Simulation summary

formula & symmetry & case & theory & remark & result \\
\hline
NiAl & Pm-3m & in compression along [111], other stresses relaxed & r2SCAN & past the first instability in r2SCAN & transverse strain perpendicular to the loading direction and to [1-10] at 12% compressive strain 2.5 %; transverse strain perpendicular to the loading direction and to [1-10] at 14% compressive strain 2.9 %; transverse strain perpendicular to the loading direction and to [1-10] at 16% compressive strain 3.3 %; transverse strain perpendicular to the loading direction and to [1-10] at 18% compressive strain 3.8 %; transverse strain perpendicular to the loading direction and to [1-10] at 20% compressive strain 4.3 %; transverse strain perpendicular to the loading direction and to [1-10] at 22% compressive strain 4.9 % \\
surface reaction CHCC_ads → CH_ads + C2_ads over Ru(0001) & - & - & r2SCAN+rVV10//rev-vdW-DF2 & not checked against measurements & Δ_rE for separately adsorbed species -0.32 eV \\
EtSH adsorbed on a free monolayer of MoS2 & - & coverage 0.72 per nm², intact & ωB97M-V//r2SCAN+rVV10 & not checked against measurements & E_slab+ads − E_slab − E_ads,free -0.39 eV \\
undercoordinated O with one Al neighbor near the interface of amorphous Al2O3 on monolayer MoS2 & - & 0.3 Å into the amorphous Al2O3 from interface 2, Fermi level at the VBM of monolayer MoS2, against H2 molecules & r2SCAN+rVV10 & one site in one model; a nearby site is lower; a lower state of another sort isn't counted; not converged with the cell's size; not checked against measurements & E_form(q = -1) with respect to the H-passivated site 3.50 eV \\
ZrHfO4 & Pc & point defect W_Hf, polar orthorhombic phase, Hf and Zr in alternate (001) planes, charge +2, atom: O with 1 W at 1.84 Å, 1 Hf at 2.32 Å and 1 Zr at 2.39 Å, 1.8 Å from the defect & r2SCAN ΔSCF & such values missed their lab check & O 1s XPS chemical shift vs. the equivalent site in the defect-free crystal 1.27 eV; O 1s core-level binding energy shift relative to the average over O sites in the perfect crystal 1.05 eV; O 1s BE shift due to initial-state effects, relative to the same lattice site in the pristine bulk 1.67 eV; final-state contribution to the O 1s core-level shift relative to the same site in the perfect crystal -0.40 eV \\
wurtzite AlN & - & Mg_Al–H_i pair, in its lowest form at each charge & HSE06 & the pair may not be bound; not checked against measurements & shift of the defect formation energy on -1.5% hydrostatic volume change, q = -2, Fermi level pinned at the valence band maximum 184 meV; shift of the defect formation energy on +1.5% hydrostatic volume change, q = -2, Fermi level pinned at the valence band maximum -186 meV; strain-induced shift in formation energy under -2% in-plane biaxial strain on (001), q = -2, E_F = E_VBM 658 meV; strain-induced shift in formation energy under +2% in-plane biaxial strain on (001), q = -2, E_F = E_VBM -725 meV; formation enthalpy change of the defect in charge state -2 with uniaxial loading along [100] to -1% strain, preferred orientation, Fermi energy at the valence-band edge 127 meV; formation enthalpy change of the defect in charge state -2 with uniaxial loading along [100] to +1% strain, preferred orientation, Fermi energy at the valence-band edge -135 meV \\
otherwise H-terminated 4H-SiC(0001) with bilayer steps & - & reaction PH2* → PH* + H* (decomposition of an adsorbed fragment; the group's H moves to a surface C atom that is two bonds from its site) at two neighbouring atoms of a step's edge (C-PH2 and bare C), 2.62 nm² cell & RPBE//r2SCAN+rVV10 & r2SCAN+rVV10 missed its lab check on barriers & forward barrier from the beginning of the reaction path 0.49 eV; reverse barrier height E_b,rev 1.49 eV \\
P at an Al site of the [-111] Σ7 (321) symmetric tilt grain boundary in RuAl with the CsCl structure & - & substituting on the most open Al site, one solute atom per 1.00 nm² & r2SCAN & not checked against measurements & segregation energy E_seg (zero: solute substituting in bulk RuAl, negative: bound) 0.21 eV \\